Computed values

Calculations on the reaction Ru(Cp)* → Ru* + (Cp)* on Al-terminated RuAl(100) with rev-vdW-DF2 (remark: this method puts whole depositions too far uphill) yield a reaction energy (each species adsorbed separately) of 1.48 eV.